Simulation summary

tetragonal BaRh2GeP in I4mm, no. 107 by vdW-DF3-opt1 (remark: doubtful: it includes the strain energy of another functional's geometry) -> formation energy per atom -0.91 eV atom⁻¹
tetragonal Y6ZnGeN8 in P-42m, no. 111, neutral yttrium interstitial, 32-atom supercell by LC-ωPBE -> computed gap between the highest occupied and lowest unoccupied levels 3.693 eV, maximum spin magnetic moment on a single atom 0.122 μB
tetragonal calcium ruthenium carbide CaRu2C2 in I4/mmm, no. 139, (100) slab, 3.8 Å slab by TM (remark: doubtful: it includes the strain energy of another functional's geometry) -> E_surf 1.68 J m⁻²
rhombohedral intermetallic IrNi in R-3m, no. 166, (10-10) slab, 5.3 Å slab by vdW-DF (remark: doubtful) -> work function Φ 4.58 eV
rhombohedral manganese mercury telluride MnHgTe2 in R-3m, no. 166, (11-20) slab, 3.8 Å slab by DFT (PBEsol) -> maximum spin magnetic moment on a single atom 4.339 μB
trigonal Pt3TeSSe4 in P3m1, no. 156, neutral tellurium antisite on the selenium site (site 4 of 4), vs. pure elements, 36 atoms/cell by HSE06+D3(BJ) (remark: doubtful: it includes the strain energy of another functional's geometry) -> formation energy E_f -0.15 eV
hexagonal intermetallic CaAu3Zn3 in P63/m, no. 176 by HSEsol -> computed bandgap 0.00 eV
orthorhombic niobium platinum germanide NbPtGe in Pnma, no. 62, (001) slab, 11.2 Å slab by hybrid DFT (HSE06) (remark: doubtful: it includes the strain energy of another functional's geometry) -> E_surf 2.01 J m⁻²